First-principles data

α-cristobalite SiO2(101) with 4.9 single silanols per nm², reaction O-Si(SiCl3)Cl2* + NH3 → O-SiCl2(NH2)* + SiHCl3 (co-reactant's ligand exchange; following O-H* + Si2Cl6 → O-Si(SiCl3)Cl2* + HCl; the grafted Si is bonded to one O of the surface; SiCl3 = trichlorosilyl), 1.63 nm² cell
functional: r2SCAN+rVV10
highest occupied level of the slab relative to the vacuum level before the reaction: -7.78 eV
slab ε_LUMO referenced to the vacuum level (before reaction): -1.76 eV
outward dipole change Δμ per cell (TS − initial surface): -0.09 e Å

atomic I adsorbed on Al-terminated D023-ZrAl3(110)
functional: detailed balance with unit sticking on rev-vdW-DF2
remark: this method missed its lab check on binding energies
log10 of the desorption rate constant in s⁻¹ at 200 °C: -18.7
log10 of the desorption rate constant in s⁻¹ at 300 °C: -13.0
log10 of the desorption rate constant in s⁻¹ at 400 °C: -9.0

diamond cubic elemental silicon (Fd-3m), S(Si)-Ga(Si) pair, ground-state configuration in each charge state
functional: r2SCAN
relaxation volume in charge state +1 with the Fermi level at the valence band maximum: 2.6 Å^3
V_rel (q = +1, E_F = CBM): -0.2 Å^3
strain derivative of the defect formation energy, dE_f/dε, for biaxial tension in the (001) plane, q = +1, E_F at the VBM: -20 meV/%
strain sensitivity of the defect formation energy under [110] uniaxial tensile stress, signed minimum over orientations (q = +1, Fermi level at VBM): -12 meV/%
max ∂E_form/∂ε for [110] uniaxial stress, tension positive, maximum taken over orientations, charge state q = +1, ε_F = VBM: -7 meV/%

Ta-substituted α-Ga2O3 (R-3c, 1.56% Ta on the Ga site, 6.5×10²⁰ cm⁻³), periodic array of neutral dopants, undoped r2SCAN lattice, site symmetry 1, no SOC
functional: r2SCAN
remark: not checked against measurements; another form is close in energy, and other methods may prefer it
electron–dopant coupling strength (RMS matrix element × cell volume, Δk = 0.59 Å⁻¹, 1.04 eV from the CB edge): 30 eV Å³

monoclinic ZrO2 (P21/c), N on O's site, on the O site with 3 Zr neighbours at a mean 2.09 Å, net spin 0 μB at charge +1 and 1 μB at charge 0
functional: HSE06
remark: one charge is never the lowest (negative U); a lower electronic state was found; from an extrapolated curve; such values missed their lab check
structural relaxation energy of the q = 0 state from the atomic positions of the q = +1 state: 3.73 eV

interstitial O in amorphous In-Ga oxide (In:Ga = 1:5)
functional: HISS
remark: a learned potential made the glass; not checked against measurements; it may sooner change its charge at most sites; a lower hop is often missed
standard deviation over sites of the lowest single-hop barrier (charge 0, the O-O bond passes to another pair of O): 0.25 eV

rock-salt magnesia, B(Mg) defect, M_tot = 1 μ_B at q = 0, M_tot = 0 μ_B at q = -1
functional: DD-r2SCAN
remark: a lower electronic state was found; such values missed their lab check
structural relaxation energy of the q = 0 state from the atomic positions of the q = -1 state: 3.09 eV
structural relaxation energy of the q = -1 state from the atomic positions of the q = 0 state: 2.07 eV

the reaction MoP(PF3)2* → MoP(PF3)* + PF3* on Mo/N-terminated β-Mo2N(001)
functional: rev-vdW-DF2
remark: the barrier may be too low, as DFT didn't follow the whole path
molybdenum-phosphorus distance in the activated complex (bond being broken): 3.45 Å
magnitude of the TS imaginary frequency with the slab atoms held fixed: 40 cm-1
net Bader charge on the adsorbate in the activated complex: -0.98 e
ZPE correction to the forward barrier: -0.04 eV